DFT results

At the MACE-MPA-0+D3(BJ) (machine-learned potential) level, AgNa3O2 in R-3m shows a lowest zone-center optical phonon frequency (negative if imaginary) of -106.3 cm⁻¹.
According to DFT-PBEsol, hexagonal ReB2 in P6_3/mmc (+1% [1-100] uniaxial strain) has a lowest zone-center optical phonon frequency (negative if imaginary) of 150.3 cm⁻¹.
According to PW91, MgKAs in P4/nmm (+1.5% (100) biaxial strain) has a lowest zone-center optical phonon frequency (negative if imaginary) of 92.97 cm⁻¹.
According to CHGNet 0.3.0 (machine-learned potential), MgSnO3 in Pm-3m has a lowest zone-center optical phonon frequency (negative if imaginary) of -342.9 cm⁻¹.
At the DFT-PBE level, 2H-CuYO2 in P6_3/mmc (6 GPa) shows a lowest zone-center optical phonon frequency (negative if imaginary) of 28.82 cm⁻¹ and an orientationally averaged electronic relative permittivity ε_r,∞ of 4.967.
At the PET-OMat-S (machine-learned potential) level, ordered Mo0.5W0.5 in P4/mmm shows a lowest zone-center optical phonon frequency (negative if imaginary) of 74.05 cm⁻¹.
At the PET-MAD-S 1.6 (machine-learned potential) level, Ta4CN in P31m shows a lowest zone-center optical phonon frequency (negative if imaginary) of 81.55 cm⁻¹.
According to SevenNet-l3i5 (machine-learned potential), Zn13Mg in Fm-3c has a lowest zone-center optical phonon frequency (negative if imaginary) of -81.31 cm⁻¹.
At the DFT-PBE level, ZrTiO4 in Cmmm (-0.8% biaxial strain in the (100) plane) shows a lowest zone-center optical phonon frequency (negative if imaginary) of -173.2 cm⁻¹, an orientationally averaged electronic relative permittivity ε_r,∞ of 6.422 and an isotropically averaged refractive index n(λ → ∞) of 2.534. In experiments on ZrTiO4 (Pbcn), the refractive index is 2.2 (film, at 500 nm).
According to DFT-PBE, Ga2Al3As5 in I-4m2 (+0.8% biaxial strain in the (001) plane) has a lowest zone-center optical phonon frequency (negative if imaginary) of 55.74 cm⁻¹.
According to PET-OMAD-S+D3(BJ) (machine-learned potential), ordered MoSe1.5Te0.5 in P3m1 (-2% (0001) biaxial strain) has a lowest zone-center optical phonon frequency (negative if imaginary) of 33.48 cm⁻¹.
According to rVV10, PdSeS in P2_1/c (+1% [001] uniaxial strain) has a lowest zone-center optical phonon frequency (negative if imaginary) of 27.97 cm⁻¹.
According to MACE-MPA-0 (machine-learned potential), InGa3Al2Sb6 in Cm has a lowest zone-center optical phonon frequency (negative if imaginary) of 38.15 cm⁻¹.
According to DFT-PBE, rhombohedral Sb in R-3m (+0.5% uniaxial strain along [11-20]) has a lowest zone-center optical phonon frequency (negative if imaginary) of 100.9 cm⁻¹.
At the DFT-PBEsol level, TiHfBa2O6 in P4/mmm (1.5 GPa) shows a lowest zone-center optical phonon frequency (negative if imaginary) of -245.2 cm⁻¹, an orientationally averaged electronic relative permittivity ε_r,∞ of 5.607 and an isotropically averaged refractive index n(λ → ∞) of 2.368.
At the PBE+D4 level, w-BN (under biaxial strain of +2.4% in the (0001) plane, other dimensions fixed) shows a lowest zone-center optical phonon frequency (negative if imaginary) of 469.3 cm⁻¹.
At the PET-MAD-S 1.6 (machine-learned potential) level, β1-ZnNi shows a lowest zone-center optical phonon frequency (negative if imaginary) of 227.4 cm⁻¹.
According to MACE-MPA-0+D3(BJ) (machine-learned potential), AlGa2N3 in P3m1 (under biaxial strain of +4.5% in the (0001) plane, other dimensions fixed) has a lowest zone-center optical phonon frequency (negative if imaginary) of 119.2 cm⁻¹.
According to DFT-PBEsol, TlCr2 in I4/mmm (-3% (001) biaxial strain) has a lowest zone-center optical phonon frequency (negative if imaginary) of 111.1 cm⁻¹.
According to PET-MAD-S 1.6 (machine-learned potential), In7P4As3 in Cm has a lowest zone-center optical phonon frequency (negative if imaginary) of 47.34 cm⁻¹.
According to PET-OMat-S+D3(BJ) (machine-learned potential), Al2GaSc3N6 in Amm2 has a lowest zone-center optical phonon frequency (negative if imaginary) of -188.1 cm⁻¹.
According to DFT-PBEsol, Al2GaScN4 in P2/m has a lowest zone-center optical phonon frequency (negative if imaginary) of 152.2 cm⁻¹ and an orientationally averaged electronic relative permittivity ε_r,∞ of 7.403.
At the DFT-PBE level, TiSiO4 in F-43m (shear strain of +3.6% between the [110] and [001] directions) shows a lowest zone-center optical phonon frequency (negative if imaginary) of -37.00 cm⁻¹.
According to DFT-PBEsol, NiMo in P4/mmm (+1.6% (001) biaxial strain) has a lowest zone-center optical phonon frequency (negative if imaginary) of 181.6 cm⁻¹.
According to PET-MAD-S 1.6 (machine-learned potential), LiCdPtSn in F-43m has a lowest zone-center optical phonon frequency (negative if imaginary) of 112.6 cm⁻¹.
According to PET-OMat-S (machine-learned potential), Nb3W in P2/m has a lowest zone-center optical phonon frequency (negative if imaginary) of 123.4 cm⁻¹.
At the SevenNet-0 (machine-learned potential) level, CrMoW2N4 in P-3m1 shows a lowest zone-center optical phonon frequency (negative if imaginary) of -138.6 cm⁻¹.
At the PET-OMat-S (machine-learned potential) level, SnSi7C5Ge3 in Pm shows a lowest zone-center optical phonon frequency (negative if imaginary) of 46.20 cm⁻¹.
According to MACE-MPA-0 (machine-learned potential), ZrEuO2Cl2 in P4mm has a lowest zone-center optical phonon frequency (negative if imaginary) of -91.41 cm⁻¹.
According to PET-OMAD-S (machine-learned potential), hexagonal HfB2 has a lowest zone-center optical phonon frequency (negative if imaginary) of 417.0 cm⁻¹.
At the DFT-PBEsol level, defect chalcopyrite CdGa2Te4 in I-4 shows a lowest zone-center optical phonon frequency (negative if imaginary) of 49.45 cm⁻¹.
According to WC, Cd2Rh in P4/mmm (+1.6% (001) biaxial strain) has a lowest zone-center optical phonon frequency (negative if imaginary) of 81.18 cm⁻¹.